BaHfAg4 (Pmma)
functional: r²SCAN
mass per unit volume: 8.36 g/cm3
E_hull (compound itself excluded from the hull): 29 meV atom⁻¹
cohesion energy: 3.47 eV/atom
density of states at the Fermi energy: 0.44 per eV per atom

Fe₆TaTi (P6̄m2)
functional: r²SCAN
largest site-resolved magnetic moment: 2.48 Bohr magnetons
volume magnetization μ_0M: 1.35 T
Fermi-level spin polarization magnitude: 70 %

MoTiNiO₆ (Pbcn)
functional: r2SCAN+U
mass per unit volume: 5.23 g/cm3
E_hull (compound itself excluded from the hull): 3 meV atom⁻¹

V₂NiO₅ (C2/c)
functional: r2SCAN+U
largest site-resolved magnetic moment: 1.67 Bohr magnetons
volume magnetization μ_0M: 0.00 T
energy gain of the FM state over the most stable alternative spin configuration: -1 meV per magnetic atom

Al₂SiO₅ (P4₂/mnm)
functional: r²SCAN
net spin moment: 0.00 μB/atom

lead diselenide (PbSe₂) (Pa3̄), (110) facet
functional: r2SCAN+rVV10
surface energy: 0.40 J/m^2

LiCaCuS2 (P3m1)
functional: AFQMC on cohesion (against r2SCAN)
cohesive energy correction ΔE_coh from AFQMC: -0.11 eV/atom

Pb₃NbZr₈C₆ (112̄0) surface (P6₃/mcm)
functional: r²SCAN
work function: 3.44 eV

ZnNiSb2O5 (P21/c)
functional: r2SCAN+U+rVV10
heat of formation: -1.37 eV/atom

PdO2 (P-3m1)
functional: r2SCAN+U
heat of formation: -0.53 eV/atom

Fe₂GeO₅ (P2/m)
functional: HSE06
volume per atom: 12.6 Å³/atom

Ti₄AlN₃ MAX phase
functional: r²SCAN
heat of formation: -1.64 eV/atom